Simulation summary

Within DFT-r2SCAN, Pt_Cu (site 1 of 2) in luzonite (Cu3AsS4) (1 out of 12) is found to have an a-axis lattice constant of 5.295 Å, a c-axis lattice parameter of 10.47 Å, a doped-site bond distance d_avg, averaged over the 4 nearest neighbours of 2.321 Å and a volumetric strain based on volume per atom of 1.208 %. Ni3Ag6In2 [C2/m] was studied in HSEsol, where its volume equals 15.5 Å3/atom. A (100) film of LuZnSn2 (about 8 Å thick, with Y for the outermost Lu) was studied in DFT (LDA), where its WF equals 4.03 eV. Ca6SeTe5 [C2/m] was studied in PET-MAD-S 1.6+D3(BJ) (machine-learned potential), where its θD^el equals 270.6 K. Within SCAN+rVV10, the (010) face of Mg2HgS3 [Fdd2] (film 12.1 angstroms in thickness) is found to have an ionization potential of 6.53 eV. Within DFT-PBEsol, Sc6AlN7 [C2/m] is found to have a minimum optical phonon frequency ω_min at the Γ point (imaginary modes negative) of 96.90 1/cm. Within r²SCAN+rVV10, ScZrFeSi2 [C2/m] is found to have a density of electronic states g(E) within roughly 0.4 eV on either side of the Fermi level of 0.605 states/eV per atom. Within DFT-PBEsol, the (101) face of CoNi5 [P4/mmm] (film 4.8 angstroms in thickness) is found to have a γ_surf of 2.73 J/m². A slab model of the (001) surface of Sc3Se (thickness ~8 Å, In replacing the outermost Sc atoms) was studied in DFT-r2SCAN, where its WF equals 3.93 eV. Na_Ag (5-fold site) in Ag6SiSO8 [I4_1/amd] (1 out of 12) was studied in DFT-r2SCAN, where its a-axis lattice constant equals 6.968 Å, its c-axis lattice parameter equals 17.95 Å, its doped-site bond distance d_avg, averaged over the 2 nearest neighbours equals 2.236 Å and its volumetric strain based on volume per atom equals 0.372 %. Within PET-OMat-S (machine-learned potential), V_S^{0} (next to 3 Cd and 1 Zn) in Cd3Zn2S2Te3 [Cm] (pure-element reservoirs, 30-atom supercell) is found to have a formation energy E_f of 2.75 eV. Within DFT-HSE06, Nb3Hg2 [I4/mmm] is found to have a theoretical Eg of 0.00 eV. The (11-20) face of RbPtO6I [P312] (film 10.4 angstroms in thickness) was studied in r²SCAN+D3(BJ), where its ionization potential equals 6.38 eV. BaSrMgPd [R3m] was studied in AM05, where its volume equals 36.3 Å3/atom. S_Sn^{0} in PbSnS2 [R-3m] (pure-element reservoirs, 32-atom supercell) was studied in DFT (LDA) (remark: doubtful: it includes the strain energy of another functional's geometry), where its formation energy E_f equals 2.09 eV. IrNiCuAl [F-43m] was studied in DFT-PBEsol, where its bulk modulus B0 equals 217 GPa.